r2SCAN+rVV10//rev-vdW-DF2 run on the reaction H2* → 2 H* on Mo(110) precovered with 1.1 PhEt per nm², 1.75 nm² cell, PhEt: ethylbenzene (remark: not checked against measurements; it may split as it lands) finished: reaction energy with each species adsorbed separately = -1.13 eV
r2SCAN+rVV10 run on α-cristobalite SiO2(101) with 4.9 single silanols per nm², reaction O-H* + BMe3 → O-BMe2* + CH4 (first ligand exchange), 1.63 nm² cell finished: ZPVE correction to ΔE‡ referenced to the adsorbed reactants = -0.06 eV, ZPE contribution to the barrier height measured from the separated reactants = -0.02 eV, ΔZPE of adsorption prior to reaction = 0.04 eV, change in zero-point energy from isolated reactants to isolated products = 0.00 eV